Simulation summary

At the r2SCAN level, scandium platinum silicide (Sc5Pt4Si6) in Immm, #71 (remark: metallic, and in good metals electrons carry most of the heat) shows a bulk over shear modulus of 1.75, a longitudinal sound speed of 5.72 km/s, a transverse sound speed of 3.26 km/s, a mean sound speed of 3.62 km/s, a Debye temperature of 423 K and a minimum lattice thermal conductivity of 1.0 W/(m K).

According to r2SCAN, Gd4Ni6Al23 intermetallic in C2/m, #12 (remark: metallic, and in good metals electrons carry most of the heat) has a bulk over shear modulus of 1.47, a longitudinal sound speed of 6.36 km/s, a transverse sound speed of 3.80 km/s, a mean sound speed of 4.21 km/s, a Debye temperature of 494 K and a minimum lattice thermal conductivity of 1.2 W/(m K).

In the lab, CaWO4 (tetragonal, I41/a) shows a longitudinal speed of sound of 4.697 km/s (293 K, Hill average of measured adiabatic single-crystal elastic constants), a transverse speed of sound of 2.466 km/s (293 K, Hill average of single-crystal elastic constants) and a Debye temperature of 349.1 K (293 K, from elastic constants, Hill average of single-crystal elastic constants). According to r2SCAN, CaWO4 in I41/amd has a bulk over shear modulus of 2.76, a longitudinal sound speed of 4.75 km/s, a transverse sound speed of 2.35 km/s, a mean sound speed of 2.64 km/s, a Debye temperature of 318 K and a minimum lattice thermal conductivity of 0.86 W/(m K).

According to r2SCAN, Ca2Ir4Ga3Al intermetallic in P-4m2, #115 (remark: metallic, and in good metals electrons carry most of the heat) has a bulk over shear modulus of 3.64, a longitudinal sound speed of 4.26 km/s, a transverse sound speed of 1.91 km/s, a mean sound speed of 2.15 km/s, a Debye temperature of 244 K and a minimum lattice thermal conductivity of 0.65 W/(m K).

Experiment gives AgInS2 (chalcopyrite, I-42d) a Debye temperature of 201 K. At the r2SCAN level, orthorhombic AgInS2 shows a bulk over shear modulus of 3.89, a longitudinal sound speed of 4.02 km/s, a transverse sound speed of 1.76 km/s, a mean sound speed of 1.99 km/s, a Debye temperature of 203 K and a minimum lattice thermal conductivity of 0.50 W/(m K).

According to r2SCAN, lanthanum scandium tantalum oxide (La2ScTaO7) in Imma, #74 has a bulk over shear modulus of 1.90, a longitudinal sound speed of 6.57 km/s, a transverse sound speed of 3.65 km/s, a mean sound speed of 4.07 km/s, a Debye temperature of 505 K and a minimum lattice thermal conductivity of 1.3 W/(m K).

At the r2SCAN+U level, YCrWO6 in P-31c shows a bulk over shear modulus of 2.20, a longitudinal sound speed of 6.47 km/s, a transverse sound speed of 3.44 km/s, a mean sound speed of 3.85 km/s, a Debye temperature of 498 K and a minimum lattice thermal conductivity of 1.4 W/(m K).

According to r2SCAN, La5Pt2Sn in I4/mcm (remark: metallic, and in good metals electrons carry most of the heat) has a bulk over shear modulus of 3.42, a longitudinal sound speed of 3.00 km/s, a transverse sound speed of 1.38 km/s, a mean sound speed of 1.55 km/s, a Debye temperature of 149 K and a minimum lattice thermal conductivity of 0.33 W/(m K).

According to r2SCAN, SmCoGa4 intermetallic in Cmcm, #63 (remark: metallic, and in good metals electrons carry most of the heat) has a bulk over shear modulus of 1.75, a longitudinal sound speed of 4.64 km/s, a transverse sound speed of 2.64 km/s, a mean sound speed of 2.94 km/s, a Debye temperature of 339 K and a minimum lattice thermal conductivity of 0.83 W/(m K).

According to r2SCAN, CaVAsO6 in P-31c, #163 has a bulk over shear modulus of 2.25, a longitudinal sound speed of 6.93 km/s, a transverse sound speed of 3.66 km/s, a mean sound speed of 4.09 km/s, a Debye temperature of 537 K and a minimum lattice thermal conductivity of 1.5 W/(m K).

At the r2SCAN level, La3Ge3Si in Imm2 (remark: metallic, and in good metals electrons carry most of the heat) shows a bulk over shear modulus of 1.62, a longitudinal sound speed of 4.61 km/s, a transverse sound speed of 2.68 km/s, a mean sound speed of 2.98 km/s, a Debye temperature of 302 K and a minimum lattice thermal conductivity of 0.65 W/(m K).

According to r2SCAN, La3YCu2 in Pmc21 (remark: metallic, and in good metals electrons carry most of the heat) has a bulk over shear modulus of 2.44, a longitudinal sound speed of 3.23 km/s, a transverse sound speed of 1.66 km/s, a mean sound speed of 1.86 km/s, a Debye temperature of 184 K and a minimum lattice thermal conductivity of 0.40 W/(m K).

At the r2SCAN level, Hf3Mo in Immm (remark: metallic, and in good metals electrons carry most of the heat) shows a bulk over shear modulus of 2.07, a longitudinal sound speed of 4.03 km/s, a transverse sound speed of 2.18 km/s, a mean sound speed of 2.43 km/s, a Debye temperature of 265 K and a minimum lattice thermal conductivity of 0.63 W/(m K).

According to r2SCAN, NbPd6Bi in P4/mmm (remark: metallic, and in good metals electrons carry most of the heat) has a bulk over shear modulus of 3.51, a longitudinal sound speed of 4.30 km/s, a transverse sound speed of 1.95 km/s, a mean sound speed of 2.20 km/s, a Debye temperature of 258 K and a minimum lattice thermal conductivity of 0.71 W/(m K).

According to r2SCAN, Ta2WRu intermetallic in Fm-3m, #225 (remark: metallic, and in good metals electrons carry most of the heat) has a bulk over shear modulus of 2.07, a longitudinal sound speed of 5.16 km/s, a transverse sound speed of 2.80 km/s, a mean sound speed of 3.12 km/s, a Debye temperature of 367 K and a minimum lattice thermal conductivity of 0.93 W/(m K).

According to r2SCAN, Ti10Si3Sb3 in P-62m, #189 (remark: metallic, and in good metals electrons carry most of the heat) has a bulk over shear modulus of 2.54, a longitudinal sound speed of 5.89 km/s, a transverse sound speed of 3.00 km/s, a mean sound speed of 3.36 km/s, a Debye temperature of 389 K and a minimum lattice thermal conductivity of 1.0 W/(m K).

At the r2SCAN level, YZr2Al6 intermetallic in P6/mmm, #191 (remark: metallic, and in good metals electrons carry most of the heat) shows a bulk over shear modulus of 1.33, a longitudinal sound speed of 6.93 km/s, a transverse sound speed of 4.24 km/s, a mean sound speed of 4.68 km/s, a Debye temperature of 524 K and a minimum lattice thermal conductivity of 1.2 W/(m K).

At the r2SCAN level, lanthanum nickel platinum silicide (La2Ni3PtSi4) in P-4m2, #115 (remark: metallic, and in good metals electrons carry most of the heat) shows a bulk over shear modulus of 2.14, a longitudinal sound speed of 5.32 km/s, a transverse sound speed of 2.85 km/s, a mean sound speed of 3.19 km/s, a Debye temperature of 372 K and a minimum lattice thermal conductivity of 0.94 W/(m K).

At the r2SCAN level, HfPtCuZn in F-43m (remark: metallic, and in good metals electrons carry most of the heat) shows a bulk over shear modulus of 6.72, a longitudinal sound speed of 3.87 km/s, a transverse sound speed of 1.36 km/s, a mean sound speed of 1.55 km/s, a Debye temperature of 185 K and a minimum lattice thermal conductivity of 0.59 W/(m K).

According to r2SCAN, WNi6Rh in I4/mmm (remark: metallic, and in good metals electrons carry most of the heat) has a bulk over shear modulus of 2.37, a longitudinal sound speed of 5.70 km/s, a transverse sound speed of 2.96 km/s, a mean sound speed of 3.31 km/s, a Debye temperature of 436 K and a minimum lattice thermal conductivity of 1.3 W/(m K).

According to r2SCAN+rVV10, Y5GeTe4 in I4/m (remark: metallic, and in good metals electrons carry most of the heat) has a bulk over shear modulus of 1.81, a longitudinal sound speed of 4.38 km/s, a transverse sound speed of 2.47 km/s, a mean sound speed of 2.74 km/s, a Debye temperature of 268 K and a minimum lattice thermal conductivity of 0.56 W/(m K).

At the r2SCAN+U level, niobium vanadium oxide (NbVO4) in C2/m, #12 shows a bulk over shear modulus of 2.86, a longitudinal sound speed of 7.62 km/s, a transverse sound speed of 3.72 km/s, a mean sound speed of 4.18 km/s, a Debye temperature of 532 K and a minimum lattice thermal conductivity of 1.5 W/(m K).

According to r2SCAN, lanthanum tin fluoride (LaSnF7) in P21, #4 has a bulk over shear modulus of 1.48, a longitudinal sound speed of 3.92 km/s, a transverse sound speed of 2.34 km/s, a mean sound speed of 2.59 km/s, a Debye temperature of 301 K and a minimum lattice thermal conductivity of 0.73 W/(m K).

According to r2SCAN, Cs2Li2SiO4 in P-1, #2 has a bulk over shear modulus of 1.96, a longitudinal sound speed of 4.13 km/s, a transverse sound speed of 2.28 km/s, a mean sound speed of 2.54 km/s, a Debye temperature of 300 K and a minimum lattice thermal conductivity of 0.76 W/(m K).